Relaxed structures from a DFT study of these cases:
- an N vacancy with added F near the interface of h-BN on monolayer MoS2
- an N vacancy near the interface of h-BN on monolayer MoS2

They can include metastable forms and reference structures, such as a clean host or a free molecule. Learned potentials proposed many of the starting structures, and made any amorphous part.

A periodic cell (B126FMo26N125S52, charge +1, net moment 1 μB), relaxed in r2SCAN+rVV10:
330
Lattice="11.4384 0 0 0 19.8119 0 0 0 16.3476" pbc="T T T"
S 9.57 0.564 1.508
S 6.491 1.328 1.513
S 3.414 2.091 1.51
S 0.329 2.854 1.51
S 8.691 3.614 1.518
S 5.613 4.375 1.521
S 2.533 5.134 1.521
S 10.889 5.897 1.523
S 7.81 6.658 1.526
S 4.734 7.417 1.527
S 1.653 8.179 1.528
S 10.009 8.943 1.529
S 6.931 9.702 1.529
S 3.855 10.461 1.527
S 0.772 11.225 1.529
S 9.13 11.985 1.528
S 6.052 12.742 1.523
S 2.972 13.5 1.517
S 11.33 14.268 1.521
S 8.25 15.023 1.514
S 5.175 15.791 1.509
S 2.089 16.555 1.506
S 10.449 17.317 1.506
S 7.367 18.085 1.506
S 4.289 18.849 1.507
S 1.209 19.612 1.504
Mo 7.809 0.052 3.065
Mo 4.729 0.815 3.066
Mo 1.652 1.583 3.059
Mo 10.011 2.339 3.069
Mo 6.932 3.101 3.074
Mo 3.852 3.862 3.074
Mo 0.772 4.624 3.075
Mo 9.131 5.386 3.079
Mo 6.052 6.147 3.081
Mo 2.973 6.908 3.082
Mo 11.33 7.671 3.084
Mo 8.251 8.434 3.085
Mo 5.173 9.194 3.085
Mo 2.094 9.956 3.085
Mo 10.45 10.72 3.086
Mo 7.371 11.48 3.084
Mo 4.294 12.24 3.08
Mo 1.213 13.004 3.08
Mo 9.57 13.765 3.079
Mo 6.491 14.524 3.072
Mo 3.415 15.284 3.059
Mo 0.331 16.051 3.066
Mo 8.684 16.81 3.058
Mo 5.608 17.575 3.063
Mo 2.531 18.337 3.059
Mo 10.886 19.101 3.059
S 9.571 0.558 4.62
S 6.49 1.32 4.624
S 3.408 2.082 4.623
S 0.333 2.843 4.624
S 8.693 3.605 4.63
S 5.612 4.367 4.632
S 2.532 5.126 4.633
S 10.891 5.889 4.636
S 7.811 6.653 4.638
S 4.733 7.413 4.639
S 1.654 8.176 4.639
S 10.009 8.941 4.641
S 6.931 9.703 4.641
S 3.856 10.465 4.64
S 0.774 11.23 4.64
S 9.13 11.992 4.639
S 6.051 12.752 4.635
S 2.976 13.518 4.63
S 11.332 14.281 4.633
S 8.248 15.039 4.627
S 5.168 15.798 4.621
S 2.105 16.549 4.605
S 10.433 17.319 4.607
S 7.368 18.082 4.618
S 4.287 18.846 4.618
S 1.211 19.619 4.599
F 0.791 17.735 6.909
B 1.019 18.927 7.575
B 0.174 1.353 7.948
N 1.538 1.807 7.944
N 7.243 11.693 7.941
N 2.36 19.27 7.872
N 11.339 19.741 7.863
N 8.895 0.369 8.046
B 2.635 0.88 7.966
N 3.993 1.327 8.028
B 9.161 1.796 8.005
B 6.71 2.263 8.021
N 10.519 2.273 7.985
B 4.263 2.746 8
N 8.072 2.731 7.999
B 1.81 3.225 7.963
N 5.624 3.207 7.995
N 3.172 3.684 7.973
B 10.794 3.692 7.977
N 0.717 4.158 7.971
B 8.343 4.152 7.974
B 5.894 4.624 7.968
N 9.703 4.626 7.976
B 3.442 5.101 7.98
N 7.255 5.093 7.958
B 0.99 5.573 8.003
N 4.804 5.566 7.968
N 2.351 6.04 8.008
B 9.976 6.041 7.995
B 7.525 6.509 7.962
N 11.337 6.511 8.027
B 5.073 6.981 7.973
N 8.886 6.981 7.987
B 2.622 7.453 8.032
N 6.434 7.451 7.957
N 3.983 7.923 8.008
B 9.156 8.393 8.004
B 6.704 8.864 7.96
B 4.253 9.334 8
N 8.065 9.336 7.974
N 5.613 9.809 7.961
N 3.163 10.277 8.029
B 10.787 10.273 8.044
B 8.333 10.746 7.971
B 5.883 11.219 7.951
N 9.695 11.217 8.005
B 3.437 11.684 8.003
B 0.983 12.147 8.039
N 4.793 12.168 7.964
N 2.342 12.628 8.022
B 9.961 12.622 8.005
B 7.509 13.102 7.961
N 11.326 13.092 8.033
B 5.066 13.578 7.985
N 8.874 13.573 7.986
B 2.627 14.024 8.043
N 6.425 14.057 7.978
N 3.971 14.528 8.033
B 9.126 14.975 8.047
B 6.693 15.468 8.037
B 3.432 18.32 8.018
B 9.988 19.258 8.011
B 5.076 0.381 8.056
N 6.439 0.843 8.069
B 0.17 7.923 8.055
N 1.531 8.393 8.07
N 10.517 8.864 8.051
B 1.803 9.802 8.059
N 0.711 10.745 8.062
B 0.154 14.482 8.085
N 1.512 14.972 8.102
N 10.513 15.439 8.112
B 4.249 15.937 8.08
N 8.063 15.941 8.071
N 5.603 16.416 8.073
N 3.13 16.898 8.129
B 8.333 17.352 8.118
B 5.885 17.829 8.097
N 9.732 17.828 8.145
N 7.255 18.297 8.113
N 4.792 18.771 8.073
B 7.527 19.716 8.087
B 1.866 16.305 8.215
B 10.684 16.807 8.231
N 5.068 0.367 11.268
B 8.88 0.369 11.275
N 2.616 0.838 11.253
B 6.429 0.841 11.274
N 0.165 1.31 11.252
B 3.979 1.312 11.264
B 1.527 1.784 11.256
N 9.153 1.782 11.264
N 6.702 2.254 11.265
B 10.514 2.255 11.262
N 4.25 2.725 11.261
B 8.063 2.727 11.267
N 1.799 3.197 11.257
B 5.612 3.198 11.266
B 3.161 3.67 11.262
N 10.787 3.668 11.26
B 0.71 4.141 11.261
N 8.335 4.141 11.262
N 5.884 4.612 11.262
B 9.697 4.613 11.263
N 3.433 5.083 11.26
B 7.246 5.084 11.263
N 0.982 5.555 11.26
B 4.795 5.556 11.262
B 2.344 6.027 11.262
N 9.969 6.027 11.261
N 7.518 6.499 11.26
B 11.331 6.498 11.263
N 5.067 6.97 11.26
B 8.88 6.97 11.262
N 2.616 7.442 11.261
B 6.429 7.442 11.262
N 0.165 7.914 11.262
B 3.978 7.913 11.263
B 1.527 8.384 11.265
N 9.152 8.385 11.262
N 6.701 8.857 11.262
B 10.514 8.856 11.266
N 4.25 9.329 11.265
B 8.063 9.328 11.267
N 1.799 9.801 11.268
B 5.612 9.799 11.268
B 3.161 10.271 11.273
N 10.786 10.272 11.27
B 0.71 10.742 11.277
N 8.335 10.744 11.271
N 5.884 11.216 11.273
B 9.697 11.213 11.279
N 3.434 11.688 11.279
B 7.246 11.686 11.279
N 0.982 12.159 11.285
B 4.795 12.158 11.284
B 2.345 12.629 11.292
N 9.97 12.631 11.287
N 7.519 13.103 11.285
B 11.331 13.099 11.297
N 5.068 13.575 11.289
B 8.88 13.572 11.296
N 2.617 14.046 11.296
B 6.43 14.045 11.294
N 0.166 14.518 11.298
B 3.98 14.517 11.3
B 1.528 14.987 11.304
N 9.153 14.989 11.298
N 6.702 15.462 11.293
B 10.514 15.459 11.305
N 4.251 15.934 11.292
B 8.063 15.933 11.302
N 1.801 16.404 11.28
B 5.614 16.405 11.296
B 3.164 16.878 11.291
N 10.787 16.876 11.279
N 8.336 17.349 11.29
B 0.711 17.35 11.278
N 5.885 17.82 11.283
B 9.696 17.823 11.29
N 3.434 18.292 11.271
B 7.246 18.294 11.289
N 0.983 18.763 11.256
B 4.796 18.766 11.28
B 2.345 19.237 11.264
N 9.97 19.235 11.27
N 7.519 19.707 11.274
B 11.332 19.709 11.264
B 5.066 0.364 14.48
N 8.877 0.365 14.489
B 2.616 0.836 14.546
N 6.427 0.836 14.464
N 3.977 1.307 14.518
B 9.15 1.78 14.526
B 6.699 2.251 14.508
B 4.249 2.723 14.539
N 8.061 2.723 14.526
N 5.611 3.194 14.533
B 3.432 5.083 14.544
B 0.981 5.555 14.521
N 2.343 6.027 14.512
B 9.969 6.026 14.527
N 11.331 6.498 14.494
B 5.065 6.97 14.545
N 8.88 6.969 14.531
B 2.615 7.442 14.489
B 0.164 7.912 14.468
N 3.976 7.913 14.511
N 1.526 8.384 14.452
B 9.152 8.384 14.518
N 10.514 8.855 14.474
B 4.248 9.327 14.524
N 8.063 9.327 14.549
B 1.797 9.799 14.47
N 3.158 10.271 14.5
B 10.786 10.27 14.49
N 0.708 10.742 14.475
N 9.696 11.213 14.533
B 3.431 11.684 14.541
B 0.98 12.156 14.521
N 2.341 12.628 14.539
N 11.33 13.1 14.548
B 6.7 15.46 14.537
B 4.25 15.932 14.537
N 8.062 15.932 14.525
N 5.611 16.404 14.502
N 3.16 16.875 14.533
B 8.333 17.348 14.494
B 5.883 17.818 14.47
N 9.695 17.819 14.51
B 3.433 18.29 14.514
N 7.245 18.29 14.45
N 4.794 18.761 14.467
N 2.343 19.233 14.538
B 9.967 19.234 14.517
B 7.516 19.705 14.463
N 11.329 19.705 14.55
B 0.163 1.309 14.566
N 1.526 1.78 14.575
N 10.512 2.252 14.561
B 1.798 3.196 14.569
N 3.16 3.667 14.559
B 10.785 3.668 14.561
N 0.709 4.14 14.56
B 8.334 4.138 14.55
B 5.883 4.61 14.554
N 9.696 4.611 14.552
N 7.245 5.082 14.561
N 4.793 5.554 14.552
B 7.518 6.497 14.556
N 6.428 7.441 14.56
B 6.7 8.855 14.561
N 5.61 9.799 14.563
B 8.335 10.741 14.561
B 5.882 11.213 14.582
N 7.245 11.685 14.594
N 4.793 12.157 14.579
B 9.968 12.628 14.556
B 7.517 13.101 14.589
B 5.066 13.572 14.58
N 8.879 13.573 14.578
B 2.615 14.043 14.565
N 6.428 14.046 14.58
B 0.163 14.515 14.568
N 3.977 14.517 14.566
N 1.525 14.988 14.571
B 9.15 14.988 14.56
N 10.512 15.46 14.563
B 1.798 16.403 14.562
B 10.784 16.875 14.55
N 0.708 17.347 14.558
B 0.981 18.762 14.553

A periodic cell (B126FMo26N125S52), relaxed in r2SCAN+rVV10:
330
Lattice="11.4384 0 0 0 19.8119 0 0 0 16.3476" pbc="T T T"
S 2.022 0.37 1.49
S 10.369 1.129 1.502
S 7.296 1.885 1.517
S 4.219 2.647 1.521
S 1.139 3.406 1.523
S 9.495 4.166 1.528
S 6.414 4.926 1.532
S 3.338 5.686 1.533
S 0.26 6.445 1.532
S 8.616 7.207 1.532
S 5.536 7.966 1.531
S 2.46 8.722 1.526
S 10.817 9.483 1.523
S 7.737 10.246 1.522
S 4.661 11.003 1.514
S 1.577 11.756 1.497
S 9.932 12.523 1.497
S 6.861 13.291 1.501
S 3.788 14.05 1.478
S 0.694 14.82 1.467
S 9.05 15.586 1.478
S 5.992 16.355 1.482
S 2.905 17.122 1.466
S 11.25 17.888 1.469
S 8.172 18.653 1.49
S 5.109 19.416 1.493
Mo 2.02 13.551 3.026
Mo 10.373 14.316 3.029
Mo 7.3 15.081 3.045
Mo 4.225 15.842 3.02
Mo 1.137 16.608 3.017
Mo 9.491 17.37 3.026
Mo 6.419 18.132 3.046
Mo 3.343 18.898 3.03
Mo 0.256 19.661 3.034
Mo 8.617 0.605 3.062
Mo 5.539 1.368 3.069
Mo 2.458 2.128 3.069
Mo 10.816 2.89 3.076
Mo 7.736 3.653 3.084
Mo 4.657 4.415 3.087
Mo 1.579 5.176 3.087
Mo 9.938 5.939 3.089
Mo 6.856 6.701 3.09
Mo 3.778 7.462 3.088
Mo 0.701 8.224 3.085
Mo 9.058 8.986 3.083
Mo 5.978 9.747 3.08
Mo 2.899 10.507 3.07
Mo 11.258 11.27 3.063
Mo 8.178 12.031 3.064
Mo 5.099 12.793 3.055
S 2.016 0.334 4.604
S 10.382 1.097 4.617
S 7.297 1.863 4.629
S 4.215 2.626 4.632
S 1.14 3.388 4.635
S 9.499 4.153 4.64
S 6.415 4.92 4.644
S 3.337 5.683 4.644
S 0.262 6.448 4.644
S 8.619 7.213 4.644
S 5.536 7.976 4.643
S 2.46 8.74 4.639
S 10.821 9.505 4.634
S 7.739 10.265 4.633
S 4.656 11.027 4.626
S 1.58 11.794 4.612
S 9.94 12.554 4.61
S 6.858 13.311 4.612
S 3.771 14.076 4.591
S 0.695 14.816 4.558
S 9.064 15.593 4.593
S 5.974 16.349 4.596
S 2.914 17.115 4.555
S 11.242 17.886 4.559
S 8.18 18.627 4.605
S 5.094 19.39 4.608
F 1.096 16.656 6.576
B 1.738 16.093 7.62
N 3.741 7.743 7.935
B 4.029 9.159 7.946
B 4.775 0.178 8.037
N 8.586 0.223 8.022
N 6.136 0.665 8.008
N 3.664 1.093 8.024
N 1.244 1.584 8.048
B 8.871 1.631 8.028
B 6.419 2.08 8.009
N 10.238 2.087 8.04
B 3.958 2.52 7.996
N 7.782 2.564 8.026
B 1.527 3.006 8.014
N 5.325 3.011 7.999
N 2.887 3.481 7.984
B 10.519 3.5 8.044
N 0.446 3.963 8.026
B 8.068 3.976 8.048
B 5.616 4.43 8.004
B 3.173 4.902 7.971
N 6.98 4.913 8.041
B 0.728 5.38 8.01
N 4.536 5.379 7.973
N 2.091 5.853 7.971
B 7.269 6.328 8.031
N 11.082 6.33 8.033
B 4.824 6.796 7.963
B 2.375 7.271 7.953
N 6.187 7.274 7.988
B 11.365 7.747 8.001
N 1.29 8.219 7.964
B 8.919 8.221 8.016
B 6.476 8.691 7.973
N 10.282 8.696 8.005
N 7.838 9.171 7.988
B 1.574 9.636 7.971
N 5.394 9.638 7.951
N 2.942 10.101 7.967
B 10.565 10.115 7.99
N 0.489 10.588 7.99
B 8.125 10.59 7.981
B 5.684 11.054 7.983
N 9.486 11.071 7.99
B 3.229 11.51 8.032
N 7.048 11.543 7.983
B 0.771 12.004 8.039
N 4.593 11.988 8.03
B 9.771 12.493 8.022
B 7.339 12.964 8.022
N 8.706 13.463 8.031
N 1.352 14.79 8.022
N 2.966 16.665 8.039
N 6.986 18.131 8.043
B 7.232 19.547 8.019
B 2.291 0.591 8.071
B 11.321 1.136 8.07
N 9.434 4.445 8.066
B 9.718 5.86 8.056
N 8.633 6.804 8.052
N 2.141 12.447 8.093
N 11.13 12.971 8.051
B 4.879 13.398 8.079
B 2.432 13.849 8.111
N 6.238 13.886 8.07
N 3.789 14.328 8.126
B 11.415 14.393 8.066
B 9 14.896 8.085
B 6.507 15.299 8.1
N 10.384 15.421 8.14
B 4.061 15.739 8.132
N 7.866 15.788 8.088
N 5.407 16.23 8.139
B 8.095 17.202 8.085
B 5.628 17.649 8.082
N 9.447 17.695 8.139
B 3.149 18.085 8.084
N 4.511 18.576 8.079
N 1.98 18.954 8.144
B 9.666 19.11 8.101
N 11.033 19.538 8.138
B 10.641 16.898 8.233
B 0.56 18.477 8.234
N 4.821 0.2 11.295
B 8.633 0.2 11.312
N 2.37 0.671 11.301
B 6.182 0.672 11.295
B 3.732 1.143 11.292
N 11.357 1.143 11.31
B 1.281 1.615 11.3
N 8.906 1.615 11.296
N 6.455 2.086 11.282
B 10.268 2.087 11.296
N 4.004 2.558 11.281
B 7.817 2.558 11.282
N 1.553 3.03 11.284
B 5.365 3.03 11.275
B 2.915 3.501 11.277
N 10.54 3.501 11.278
B 0.464 3.973 11.276
N 8.089 3.973 11.269
N 5.638 4.445 11.265
B 9.451 4.445 11.268
N 3.187 4.916 11.266
B 7 4.917 11.263
N 0.737 5.388 11.265
B 4.549 5.388 11.263
B 2.098 5.86 11.264
N 9.724 5.86 11.261
N 7.273 6.332 11.258
B 11.086 6.332 11.262
N 4.822 6.803 11.259
B 8.635 6.803 11.259
N 2.371 7.275 11.261
B 6.184 7.275 11.259
B 3.733 7.747 11.261
N 11.358 7.747 11.261
B 1.281 8.219 11.264
N 8.907 8.219 11.26
N 6.456 8.69 11.261
B 10.269 8.69 11.264
N 4.005 9.162 11.265
B 7.818 9.162 11.264
N 1.554 9.634 11.268
B 5.367 9.633 11.266
B 2.916 10.105 11.27
N 10.542 10.105 11.27
B 0.465 10.577 11.273
N 8.091 10.577 11.272
N 5.64 11.048 11.274
B 9.452 11.049 11.276
N 3.188 11.52 11.276
B 7.001 11.52 11.278
N 0.737 11.992 11.279
B 4.55 11.992 11.278
B 2.099 12.464 11.277
N 9.724 12.464 11.287
N 7.274 12.935 11.29
B 11.086 12.936 11.286
N 4.822 13.407 11.283
B 8.635 13.407 11.296
N 2.371 13.879 11.275
B 6.184 13.879 11.293
B 3.733 14.351 11.28
N 11.358 14.351 11.291
B 1.281 14.824 11.283
N 8.907 14.822 11.31
N 6.456 15.294 11.303
B 10.269 15.294 11.309
N 4.005 15.766 11.282
B 7.817 15.766 11.315
N 1.553 16.238 11.289
B 5.366 16.238 11.297
B 2.914 16.709 11.286
N 10.54 16.71 11.323
B 0.464 17.181 11.309
N 8.089 17.181 11.324
N 5.638 17.653 11.303
B 9.45 17.653 11.329
N 3.187 18.125 11.293
B 7 18.125 11.313
N 0.735 18.597 11.32
B 4.548 18.596 11.297
B 2.098 19.068 11.305
N 9.723 19.068 11.327
N 7.272 19.54 11.307
B 11.085 19.54 11.323
N 3.729 14.352 14.446
B 8.904 1.616 14.544
B 6.454 2.087 14.545
N 10.266 2.088 14.531
N 7.816 2.559 14.515
N 5.365 3.03 14.546
B 10.537 3.503 14.497
N 0.461 3.975 14.513
B 8.088 3.974 14.479
B 5.637 4.445 14.525
N 9.449 4.446 14.457
N 6.998 4.917 14.48
B 0.733 5.389 14.516
N 4.547 5.388 14.55
B 9.721 5.86 14.461
B 7.27 6.332 14.484
N 11.082 6.332 14.485
N 8.631 6.803 14.461
N 6.181 7.274 14.523
B 11.354 7.747 14.52
B 8.903 8.218 14.501
B 6.453 8.69 14.542
N 10.265 8.69 14.518
N 7.815 9.161 14.53
B 10.538 10.105 14.549
B 3.185 11.522 14.535
B 0.735 11.993 14.536
N 4.547 11.994 14.525
N 2.096 12.465 14.506
B 7.269 12.937 14.548
N 11.084 12.936 14.54
B 4.818 13.409 14.49
B 2.368 13.88 14.468
N 6.18 13.881 14.51
B 11.357 14.351 14.519
N 1.279 14.823 14.468
B 6.452 15.295 14.515
N 10.267 15.294 14.55
B 4.001 15.767 14.454
B 1.551 16.237 14.477
N 5.362 16.238 14.483
N 2.912 16.709 14.454
N 0.462 17.18 14.525
B 5.635 17.652 14.524
B 3.184 18.123 14.503
B 0.734 18.596 14.549
N 4.545 18.596 14.524
N 2.095 19.067 14.537
B 4.818 0.199 14.558
N 8.632 0.201 14.585
B 2.367 0.671 14.562
N 6.181 0.672 14.567
N 3.729 1.143 14.57
B 11.355 1.144 14.561
N 1.278 1.616 14.563
B 4.002 2.559 14.567
B 1.55 3.031 14.551
N 2.912 3.502 14.566
B 3.185 4.917 14.56
N 2.094 5.861 14.553
B 4.82 6.803 14.553
B 2.367 7.276 14.568
N 3.73 7.747 14.583
N 1.277 8.219 14.561
B 4.002 9.163 14.579
B 1.55 9.634 14.567
N 5.364 9.634 14.569
N 2.913 10.107 14.575
N 0.461 10.578 14.558
B 8.086 10.577 14.554
N 9.448 11.049 14.561
B 5.636 11.05 14.553
N 6.997 11.522 14.558
B 9.721 12.464 14.561
N 8.631 13.408 14.564
B 8.904 14.823 14.56
N 7.813 15.766 14.556
B 10.539 16.709 14.558
B 8.086 17.181 14.576
N 9.449 17.653 14.594
N 6.996 18.125 14.57
B 9.721 19.069 14.59
B 7.27 19.54 14.578
N 11.083 19.54 14.58

A periodic cell (B126FMo26N125S52), relaxed in r2SCAN+rVV10:
330
Lattice="11.4384 0 0 0 19.8119 0 0 0 16.3476" pbc="T T T"
S 4.739 0.727 1.49
S 1.653 1.495 1.483
S 9.997 2.258 1.495
S 6.925 3.013 1.51
S 3.852 3.774 1.513
S 0.768 4.537 1.515
S 9.123 5.294 1.521
S 6.046 6.051 1.525
S 2.966 6.813 1.527
S 11.325 7.573 1.528
S 8.246 8.331 1.529
S 5.165 9.093 1.529
S 2.085 9.852 1.526
S 10.446 10.611 1.523
S 7.366 11.375 1.524
S 4.287 12.137 1.52
S 1.206 12.886 1.504
S 9.562 13.65 1.501
S 6.489 14.423 1.509
S 3.417 15.179 1.489
S 0.326 15.94 1.473
S 8.677 16.711 1.483
S 5.617 17.478 1.49
S 2.536 18.239 1.47
S 10.88 19.007 1.469
S 7.799 19.777 1.489
Mo 2.972 0.211 3.028
Mo 11.324 0.976 3.028
Mo 1.65 14.676 3.035
Mo 10.002 15.44 3.032
Mo 3.853 16.968 3.032
Mo 0.767 17.729 3.021
Mo 9.12 18.497 3.028
Mo 6.047 19.259 3.048
Mo 8.245 1.734 3.056
Mo 5.168 2.495 3.063
Mo 2.089 3.257 3.061
Mo 10.445 4.019 3.068
Mo 7.366 4.779 3.077
Mo 4.287 5.54 3.079
Mo 1.207 6.303 3.081
Mo 9.566 7.063 3.083
Mo 6.486 7.824 3.086
Mo 3.405 8.588 3.085
Mo 0.327 9.35 3.083
Mo 8.687 10.111 3.083
Mo 5.606 10.874 3.082
Mo 2.526 11.635 3.075
Mo 10.887 12.397 3.068
Mo 7.808 13.159 3.069
Mo 4.728 13.923 3.064
Mo 6.928 16.209 3.052
S 4.721 0.707 4.606
S 1.646 1.464 4.597
S 10.01 2.228 4.609
S 6.927 2.992 4.623
S 3.846 3.755 4.625
S 0.769 4.517 4.627
S 9.128 5.279 4.633
S 6.046 6.042 4.638
S 2.966 6.807 4.638
S 11.326 7.57 4.639
S 8.248 8.332 4.64
S 5.165 9.097 4.641
S 2.085 9.863 4.638
S 10.449 10.627 4.635
S 7.369 11.389 4.635
S 4.284 12.155 4.631
S 1.208 12.919 4.619
S 9.571 13.681 4.616
S 6.488 14.441 4.62
S 3.4 15.203 4.604
S 0.322 15.935 4.561
S 8.695 16.722 4.598
S 5.604 17.479 4.603
S 2.54 18.245 4.562
S 10.877 19.012 4.56
S 7.808 19.759 4.603
F 0.746 17.643 6.576
B 0.903 18.447 7.652
B 5.764 4.098 7.948
N 7.125 4.569 7.94
N 4.674 5.045 7.949
N 1.396 7.872 7.948
N 6.317 0.309 8.022
B 6.585 1.729 7.989
B 4.138 2.221 8.033
N 7.947 2.2 7.989
N 5.499 2.682 7.971
N 3.045 3.164 8.024
B 10.663 3.165 8.048
N 0.586 3.638 8.037
B 8.213 3.621 7.968
N 9.572 4.101 7.985
B 3.312 4.576 7.973
B 0.856 5.049 7.979
N 2.219 5.517 7.96
B 9.84 5.517 7.964
B 7.39 5.987 7.963
N 11.202 5.989 7.955
B 4.94 6.46 7.971
N 8.749 6.46 7.966
B 2.489 6.931 7.957
N 6.3 6.932 7.989
B 0.033 7.403 7.95
N 3.849 7.404 7.98
B 9.016 7.875 7.988
B 6.565 8.348 8.029
N 10.378 8.344 7.968
B 4.117 8.82 8.012
N 7.924 8.817 8.033
B 1.666 9.285 7.966
N 3.026 9.762 7.999
B 10.646 9.756 7.976
N 0.572 10.222 7.962
B 8.189 10.231 8.038
N 9.55 10.695 8.008
B 3.293 11.179 8.018
B 0.842 11.631 7.986
N 2.199 12.118 8.005
B 9.817 12.105 8.014
N 11.182 12.56 8.004
N 8.735 13.058 8.038
B 2.51 0.361 8.123
B 0.05 0.829 8.133
N 3.872 0.809 8.101
N 1.413 1.296 8.127
B 9.04 1.257 8.055
N 10.392 1.753 8.113
B 1.682 2.703 8.067
N 5.475 9.293 8.052
B 5.741 10.71 8.061
N 7.101 11.18 8.065
N 4.651 11.658 8.053
B 7.37 12.595 8.051
B 4.915 13.077 8.056
B 2.462 13.536 8.061
N 6.28 13.545 8.054
B 0.011 13.955 8.092
N 3.814 14.02 8.068
N 1.356 14.463 8.128
B 9.013 14.471 8.078
N 10.389 14.92 8.141
B 6.546 14.962 8.057
B 4.039 15.445 8.095
N 7.932 15.421 8.074
N 5.436 15.899 8.063
B 8.277 16.821 8.098
B 5.765 17.302 8.066
B 3.277 17.785 8.089
N 7.156 17.759 8.064
N 4.661 18.24 8.078
B 9.888 18.706 8.094
N 2.233 18.768 8.05
B 7.414 19.177 8.052
N 11.225 19.231 8.062
N 8.781 19.643 8.073
B 4.948 19.658 8.062
B 1.477 15.888 8.241
B 10.817 16.285 8.245
N 2.895 16.383 8.157
N 9.695 17.267 8.159
N 2.486 0.318 11.281
B 6.298 0.318 11.294
N 0.035 0.79 11.277
B 3.847 0.79 11.286
B 1.396 1.262 11.278
N 9.022 1.262 11.283
N 6.571 1.733 11.283
B 10.384 1.733 11.278
N 4.12 2.205 11.28
B 7.932 2.205 11.278
N 1.669 2.677 11.275
B 5.481 2.677 11.277
B 3.03 3.149 11.274
N 10.656 3.149 11.273
B 0.579 3.62 11.271
N 8.205 3.62 11.268
N 5.754 4.092 11.266
B 9.567 4.092 11.267
N 3.303 4.564 11.265
B 7.115 4.564 11.263
N 0.852 5.036 11.263
B 4.664 5.035 11.261
B 2.213 5.507 11.261
N 9.839 5.507 11.259
N 7.388 5.979 11.255
B 11.201 5.979 11.259
N 4.936 6.45 11.254
B 8.749 6.45 11.255
N 2.485 6.922 11.255
B 6.298 6.922 11.253
N 0.034 7.394 11.255
B 3.847 7.394 11.255
B 1.396 7.865 11.257
N 9.022 7.865 11.253
N 6.57 8.337 11.253
B 10.383 8.337 11.257
N 4.119 8.809 11.257
B 7.932 8.809 11.256
N 1.668 9.281 11.262
B 5.481 9.281 11.258
B 3.03 9.752 11.265
N 10.656 9.752 11.264
B 0.579 10.224 11.271
N 8.204 10.224 11.263
N 5.753 10.696 11.267
B 9.566 10.696 11.272
N 3.302 11.167 11.278
B 7.115 11.167 11.273
N 0.851 11.639 11.289
B 4.664 11.639 11.281
B 2.213 12.11 11.295
N 9.838 12.111 11.29
N 7.387 12.583 11.288
B 11.2 12.582 11.303
N 4.936 13.055 11.296
B 8.749 13.054 11.3
N 2.485 13.525 11.314
B 6.298 13.526 11.299
N 0.034 13.997 11.323
B 3.847 13.998 11.311
B 1.396 14.469 11.325
N 9.021 14.469 11.318
N 6.571 14.941 11.311
B 10.383 14.941 11.326
N 4.12 15.413 11.317
B 7.932 15.413 11.317
N 1.669 15.884 11.326
B 5.481 15.885 11.314
B 3.03 16.357 11.316
N 10.655 16.355 11.325
B 0.579 16.829 11.313
N 8.205 16.828 11.317
N 5.754 17.3 11.312
B 9.566 17.3 11.313
N 3.303 17.771 11.303
B 7.115 17.772 11.31
N 0.852 18.242 11.295
B 4.664 18.243 11.304
B 2.212 18.714 11.291
N 9.839 18.715 11.296
N 7.388 19.187 11.3
B 11.201 19.186 11.287
N 4.937 19.658 11.296
B 8.75 19.658 11.293
N 1.395 1.257 14.448
B 2.484 0.314 14.471
B 0.034 0.784 14.453
N 3.845 0.785 14.511
B 9.022 1.256 14.518
N 10.383 1.727 14.48
B 4.118 2.2 14.537
B 1.667 2.671 14.491
N 3.028 3.143 14.526
B 10.655 3.142 14.511
N 0.578 3.614 14.509
N 9.566 4.086 14.547
B 3.301 4.558 14.55
B 0.851 5.029 14.543
B 7.387 5.975 14.543
B 4.937 6.446 14.534
N 8.749 6.447 14.539
B 2.486 6.917 14.549
N 6.298 6.918 14.513
N 3.848 7.389 14.523
B 9.02 7.862 14.516
B 6.57 8.333 14.476
N 10.382 8.333 14.538
B 4.12 8.804 14.497
N 7.932 8.805 14.473
B 1.669 9.276 14.55
N 5.481 9.276 14.457
N 3.031 9.747 14.518
B 10.654 9.748 14.541
B 8.203 10.22 14.478
B 5.753 10.691 14.463
N 9.565 10.691 14.517
B 3.303 11.162 14.525
N 7.114 11.163 14.46
N 4.664 11.633 14.49
B 9.837 12.106 14.549
B 7.386 12.577 14.505
B 4.936 13.048 14.524
N 8.748 13.049 14.539
N 6.297 13.52 14.523
B 10.656 16.353 14.548
N 0.579 16.825 14.524
N 9.567 17.296 14.534
B 3.301 17.768 14.525
B 0.851 18.239 14.477
N 4.663 18.239 14.547
N 2.212 18.711 14.472
B 9.84 18.71 14.499
N 11.201 19.182 14.452
B 4.935 19.654 14.541
N 8.75 19.653 14.518
N 6.298 0.313 14.562
B 6.57 1.728 14.569
N 7.933 2.199 14.56
N 5.48 2.672 14.576
B 8.205 3.615 14.563
B 5.753 4.087 14.575
N 7.115 4.559 14.576
N 4.664 5.031 14.563
N 2.212 5.502 14.553
B 9.838 5.502 14.551
N 11.2 5.974 14.556
B 0.034 7.389 14.556
N 1.396 7.861 14.558
N 0.578 10.219 14.564
B 0.851 11.634 14.578
N 2.214 12.105 14.57
N 11.199 12.577 14.589
B 2.486 13.521 14.579
B 0.034 13.993 14.593
N 3.847 13.992 14.562
N 1.396 14.465 14.595
B 9.021 14.464 14.567
B 6.57 14.935 14.56
N 10.383 14.937 14.583
B 4.119 15.408 14.568
N 7.932 15.408 14.57
B 1.668 15.881 14.56
N 5.481 15.88 14.575
N 3.03 16.353 14.555
B 8.205 16.823 14.563
B 5.753 17.296 14.57
N 7.115 17.767 14.569
B 7.388 19.182 14.553
